Simulation summary

At the ωB97M-V//ωB97X-D3(BJ) level, the gas-phase reaction HfCpCl3 + SiH3OSiOSiH3 → Hf(SiCl(OSiH3)2)CpCl2 (second reactant: a molecular model of a twofold Si, which is a silylene; surface modeled: silica) (remark: not checked against measurements) shows a Gibbs energy of reaction at 100 °C and 1 bar of 12.3 kJ/mol.
According to ωB97X-D3(BJ), gaseous Co(SiCl3)(acac) (acac: acetylacetonate) has a dipole moment of 7.72 D.
According to HSE06, a vacant Zn site neighboring a vacant Zn site (VZn–VZn) in sphalerite ZnSe (most stable geometry for each charge state) (remark: not checked against measurements) has a change in formation energy at a hydrostatic volume change of -1.5% (charge -2, Fermi level at the valence band top) of -93 meV, a change in formation energy at a hydrostatic volume change of +1.5% (charge -2, Fermi level at the valence band top) of 61 meV, a change in formation energy at -2% biaxial strain in the (001) plane in the most favourable orientation (charge -2, Fermi level at the valence band top) of -376 meV, a change in formation energy at +2% biaxial strain in the (001) plane in the most favourable orientation (charge -2, Fermi level at the valence band top) of -208 meV, a change in formation energy at -1% strain under uniaxial stress along [110] in the most favourable orientation (charge -2, Fermi level at the valence band top) of -178 meV and a change in formation energy at +1% strain under uniaxial stress along [110] in the most favourable orientation (charge -2, Fermi level at the valence band top) of -56 meV.
According to HSE06 on r²SCAN geometries, an O atom (bonded to 3 In at 2.10 to 2.11 Å) in In₂O₃ with an amorphous structure (quenched sample no. 7, free of defects) (remark: such values missed their lab check; a learned potential made the glass) has a quadrupole coupling C_Q of ¹⁷O of 4.62 MHz.
At the transition-state theory on r²SCAN on r²SCAN+rVV10 geometries level, one Ne atom in amorphous-phase Y₂Si₂O₇ (remark: not checked against measurements; a learned potential made the glass; uncertain by an order of magnitude or more; a real film may be far more permeable) shows a log10 of the permeability in mol/(m s Pa) (dilute gas, 25 °C, median over 5 cells) of -49.3, a log10 of the permeability in mol/(m s Pa) (dilute gas, 200 °C, median over 5 cells) of -36.2, a log10 of the permeability in mol/(m s Pa) (dilute gas, 400 °C, median over 5 cells) of -29.5 and a log10 of the permeability in mol/(m s Pa) (dilute gas, 900 °C, median over 5 cells) of -22.8.
According to r2SCAN, Y₂O₃ [Ia-3] (C-type structure, uniaxial tensile stress along [100]) has a stiffness of the softest long-wavelength acoustic wave (at 12.5% tensile strain) of 24.6 GPa and a stiffness of the softest long-wavelength acoustic wave (at 17.5% tensile strain) of 14.8 GPa.
At the r²SCAN on HSE06 geometries level, Si-site Mg neighboring C-site B (MgSi–BC) in 4H-SiC (4H polytype, charge -2, spin 1/2, on the quasi-cubic site of C and the quasi-cubic site of Si, about C3v symmetry, nucleus: Mg with 3 C at 2.07 Å and 1 B at 2.21 Å, part of the defect, 2.21 Å from the atom with the most spin) (remark: the isotropic part lacks core polarization) shows an isotropic ²⁵Mg hyperfine coupling a of -15.1 MHz and an axial ²⁵Mg hyperfine coupling b (A∥ = a + 2b) of -4.76 MHz.
According to r2SCAN, germanium on the gallium sublattice at the Ga-core 90° Shockley partial dislocation in GaAs [F-43m] (Burgers vector 1/6⟨112⟩, line along ⟨110⟩, glide plane (111), core structure: glide set, with the double-period reconstruction, one defect per 16.0 Å of line) (remark: this method missed its lab check in Si; includes the potential of a charged line, which depends on the cell) has a binding energy to the dislocation (positive if they attract, Fermi level 0.21 eV above the valence band) of 0.83 eV and a binding energy to the dislocation (positive if they attract, Fermi level 0.82 eV above the valence band) of 0.83 eV.
According to PBEsol, a single Ni adatom on Ta(100) (remark: the same calculation in r2SCAN+rVV10 missed its lab check on metal adatoms) has an adsorption energy from the free atom (negative if bound) of -5.884 eV.
At the HSE06 on r²SCAN geometries level, an O atom (bonded to 4 Zn at 1.93 to 2.20 Å) in amorphous In-Ga-Zn oxide (In:Ga:Zn = 1:3:6) (defect-free, quenched sample 6) (remark: such values missed their lab check; a learned potential made the glass; the sign means little, as η is near 1) shows a quadrupole coupling C_Q of ¹⁷O of -1.31 MHz.
According to r²SCAN on r²SCAN+rVV10 geometries, a B atom (bonded to 3 Cl, and to O of the surface) of intact adsorbed BCl3 on monoclinic ZrO₂(-111) hydroxylated to 4.5 bridged OH groups/nm² (adsorbed at a surface density of 0.75 × 10¹⁴ per cm²) (remark: a bond of the surface opens) has a Bader charge of B (ground state) of 2.13 e, a Bader charge of B (with the core hole, counting its charge) of 1.05 e and an adsorbate's gain of Bader electrons with the core hole (which overstates the charge transfer) of 0.50.
According to CCSD(T)//ωB97X-D3(BJ), the gas-phase dissociative ionization e⁻ + SbCl3(OMe2) → SbCl3 + Me2O⁺ + 2 e⁻ (remark: not checked against measurements) has a thermochemical threshold energy at 0 K of 10.31 eV.
At the HSE06 level, S at a substitutional site neighboring Ge at a substitutional site (SSi–GeSi) in diamond cubic Si [Fd-3m] (charge +1, spin 1/2, about C3v symmetry, nucleus: S with 3 Si at 2.34 Å, part of the defect, 2.87 Å from the atom with the most spin) (remark: the isotropic part lacks core polarization) shows an isotropic ³³S hyperfine coupling a of 193 MHz and an axial ³³S hyperfine coupling b (A∥ = a + 2b) of 0.42 MHz.
According to r2SCAN, Ir impurity in HfC [Fm-3m] (Δμ_i ≤ 0 and vacancy E_f ≥ 0 as the only bounds on the rich limits, no limits from other compounds) (remark: not checked against measurements) has an equilibrium activation energy of diffusion as an interstitial, from its most stable site (Hf-rich) of 6.07 eV and an equilibrium activation energy of diffusion as an interstitial, from its most stable site (C-rich) of 7.52 eV.
According to PBEsol on HSE06 geometries, interstitial O neighboring Ga-site Ge (Oᵢ–Ge_Ga) in monoclinic Ga₂O₃ (charge 0, spin 1/2, on the Ga site with 4 O at a mean 1.84 Å, about C1 symmetry, nucleus: O with 3 Ga at 1.86 to 1.95 Å and 1 O at 2.00 Å, 2.0 Å from the atom with the most spin) (remark: this charge is never the stable one) has an isotropic ¹⁷O hyperfine coupling a of -61.0 MHz, an axial ¹⁷O hyperfine coupling b (A∥ = a + 2b) of -56.3 MHz, a quadrupole coupling eQVzz/h of ¹⁷O of -1.01 MHz and a net spin on the atom (in its Voronoi cell) of 0.343 electrons.
According to TASK, oxygen vacancy near the interface of germanium (001) with SiO₂ (0.7 Å from interface 2 in a-SiO₂, coordinated by 1 Ge and 1 Si) (remark: one site in one model; one charge is only metastable; the same calculation in HSE06 missed its lab check) has a transition level above valence band of Ge (+2/+1) of -0.59 eV, a transition level above valence band of Ge (+2/0) of -1.21 eV and a transition level above valence band of Ge (+1/0) of -1.83 eV.
According to r2SCAN, an O atom (neighbours Zn at 2.04 Å (which has 5 O), Zn at 2.04 Å (5 O), In at 2.11 Å (5 O), In at 2.13 Å (6 O)) in amorphous multicomponent oxide with In, Ga and Zn cations in a mole ratio of 2:1:2 (quenched sample no. 5, free of defects) (remark: not checked against measurements; a learned potential made the glass) has an initial-state O 1s binding-energy shift (relative to its element's mean in the defect-free film) of -0.05 eV.
At the PBEsol on r²SCAN geometries level, a Ni interstitial defect (Niᵢ) in ZrSi₂ [Cmcm] (remark: not checked against measurements) shows a solution energy (against bulk Ni) of -1.08 eV.
At the rev-vdW-DF2 level, subsurface interstitial N under the stepped Ru(10-15) surface (1.0 N atoms/nm², most stable site 2.15 to 4.3 Å deep) shows a vibrational frequency of N in the fixed host (lowest of three modes) of 418 cm⁻¹, a vibrational frequency of N in the fixed host (middle of three modes) of 533 cm⁻¹ and a vibrational frequency of N in the fixed host (highest of three modes) of 537 cm⁻¹.
At the r²SCAN+rVV10//rev-vdW-DF2 level, the reaction Mo(C6H6)2* → Mo(cyclo[CCHCHCHCHCH])(C6H6)* + H* on Mo(321) precovered with 10.8 O per nm² (cell cross-section 1.67 nm^2) (remark: the same calculation in rev-vdW-DF2 missed its lab check on clean surfaces' barriers; the clean surface was searched harder than the layer; it binds differently on the clean surface) shows an energy of the transition state less that on the clean surface, both relative to the gas of 4.61 eV.
According to HSE06 on r²SCAN geometries, a PKA on the Ga sublattice of ordered In₀.₅Ga₀.₅As (CuAu-ordered zinc blende, PKA bonded to 4 As, 144-atom supercell, 0 K, recoil along [-0.41 -1 -0.02], 41° from the nearest bond direction, impact parameter 1.3 Å to the As atom 4.7 Å ahead, single trajectory at E_PKA = 24.8 eV) (remark: not checked against measurements) has a potential energy over the perfect crystal's (at the trajectory's highest frame) of 18.84 eV.
According to rev-vdW-DF2, the reaction 2 Ni(iPr-amd)2(g) + 4 [Al(CH3)2Cl]2(g) → Ni2Al3(s) + 4 Al(iPr-amd)Cl2(g) + Al(CH3)3(g) + 13 CH3(g) (iPr-amd: N,N'-diisopropylacetamidinate) (remark: this method missed its lab check, putting depositions too far uphill) has an electronic reaction energy of 16.93 eV, a reaction free energy with each gas at 1 bar (200 °C) of 7.25 eV, a reaction free energy with each gas at 1 bar (300 °C) of 5.51 eV and a reaction free energy with each gas at 1 bar (400 °C) of 3.80 eV.
At the ωB97X-D3(BJ) level, the GeH₄ + (CH₃)₂NNH₂ → GeH₃NHN(CH₃)₂ + H₂ TS (protolysis, gas phase) (on the singlet surface) shows a magnitude of the imaginary frequency of 1337 cm-1, a Ge-H distance (additional bond between the two reactants) of 2.09 Å, a Ge-H Mayer bond order (additional bond between the two reactants) of 0.14 and a total Hirshfeld charge on the first reactant's atoms of -0.14 e.
According to LAK on r²SCAN geometries, Be-doped GaAlAs₂ (P-4m2, 6.25% of Al sites substituted, 6.8×10²⁰ cm⁻³) (non-SOC calculation, ordered alloy host at its undoped r2SCAN lattice constants, periodic neutral impurity array) (remark: not checked against measurements) has an energy of the conduction valley at Γ relative to the band edge (undoped host) of 0.143 eV, a change on doping in the energy of the conduction valley at Γ relative to the band edge of 0.005 eV, an energy of the conduction valley at 0.94 of the way from Γ to M relative to the band edge (undoped host) of 0.248 eV and a change on doping in the energy of the conduction valley at 0.94 of the way from Γ to M relative to the band edge of 0.015 eV.
At the PBEsol on HSE06 geometries level, Ge-site Pd (PdGe) in argutite (GeO₂) (charge -1, spin 1/2, about C2h symmetry, nucleus: Ge with 6 O at 1.80 to 1.92 Å, 3.47 Å from the atom with the most spin, mean of 4 alike) shows a quadrupole coupling eQVzz/h of ⁷³Ge of 33.2 MHz and a net spin on the atom (in its Voronoi cell) of 0.005 electrons.
At the r²SCAN ΔSCF on r²SCAN+rVV10 geometries level, a C atom (bonded to H, N and 2 C; one of 2 alike) of intact adsorbed SiH3(NiPr2) on clean (-111)-oriented monoclinic HfO₂ surface (adsorbed at a surface density of 0.76 × 10¹⁴ per cm²) (remark: not checked against measurements; at best metastable, as a reacted form is lower) shows a core-level C 1s binding-energy shift (relative to C bonded to H, N and 2 C in gaseous SiH3(NiPr2)) of -0.73 eV, an initial-state part of the C 1s shift (relative to C bonded to H, N and 2 C in gaseous SiH3(NiPr2)) of 0.43 eV and a final-state (screening) part of the C 1s shift (relative to C bonded to H, N and 2 C in gaseous SiH3(NiPr2)) of -1.16 eV.
At the rev-vdW-DF2 level, the elementary step Ta(CH₃O)(NH₂)(ad) → Ta(NH₂)(ad) + CH₃O(ad) on ε-TaN(10-11) terminated by N atoms shows a Ta-O distance in the transition state (breaking bond) of 3.10 Å, a magnitude of the transition state's imaginary frequency (rigid slab) of 134 cm-1, a net Bader charge on the adsorbate in the transition state of -0.50 e and a zero-point correction to the forward barrier of -0.03 eV.
At the r2SCAN level, K diffusing by the vacancy mechanism in NiAl [Pm-3m] (substitutional on the Ni site, paired with V_Ni) (remark: not checked against measurements; may not be converged with the cell's size) shows a solute-vacancy binding energy (positive if they attract) of 0.26 eV.
At the LDA level, polar orthorhombic (Pca21) HfO2 with Sr on 6.25% of the cation sites and compensating vacancies on 3.12% of the O sites (clamped to the polar phase's (001) plane at 0% biaxial strain, in its own lowest orientation, one quasi-random Hf30Sr2O62 cell) (remark: not checked against measurements) shows a shortest edge of the pseudocubic cell of 4.981 Å, a middle edge of the pseudocubic cell of 5.046 Å and a longest edge of the pseudocubic cell of 5.206 Å.
At the optB88-vdW//rev-vdW-DF2 level, SiHI₂ adsorbed on Si-terminated NbSi₂(10-12) precovered with 9.1 Cl per nm² (cell cross-section 1.53 nm^2) (remark: the same calculation in rev-vdW-DF2 missed its lab check on clean surfaces; the surface itself rearranges; the layer rearranges into a higher form than its reference, and a lower one may exist; the layer has a lower arrangement that the search missed; the search may have missed a lower arrangement of the layer; may include a further rebuilding of the surface) shows a formation energy (against HI(g), SiH4(g) and H2(g)) of -1.69 eV.
At the harmonic transition-state theory on optB88-vdW//rev-vdW-DF2 level, the reaction Cu(acac)2* → Cu(acac)* + acac* on Al-terminated θ-CuAl2(001) precovered with 1.6 acac per nm² (1.83 nm² cell, acac: acetylacetonate) (remark: the same calculation in rev-vdW-DF2 missed its lab check on clean surfaces' barriers; the surface itself rearranges; the layer rearranges into a higher form than its reference, and a lower one may exist; an adsorbed state may be short-lived; it may split as it lands; the saddle has no imaginary mode on a rigid slab; the saddle is mainly another motion than the bond's breaking; may be too fast, as any rise to the separated fragments isn't counted) shows a log10 of the forward rate constant in s⁻¹ (200 °C) of 11.4, a log10 of the forward rate constant in s⁻¹ (300 °C) of 11.7 and a log10 of the forward rate constant in s⁻¹ (400 °C) of 11.9.
At the ωB97X-D3(BJ) level, the reactant complex of the gas-phase abstraction Ir(EtCp)(CO)2 + OH → Ir(cyclo[C(CHCH3)CHCHCHCH])(CO)2 + H2O (S = 1/2) shows an entropy at 298 K and 1 bar relative to the separated reactants of -133.2 J/(mol K), a Ir-O distance (additional bond between the two reactants) of 2.36 Å, a Ir-O Mayer bond order (additional bond between the two reactants) of 0.48, a total Hirshfeld charge on the first reactant's atoms of 0.31 e and a net spin population on the first reactant's atoms of 0.59.